Simulation summary

CaScIr [P4/nmm] | DFT (r2SCAN) | volume 23 Å³/atom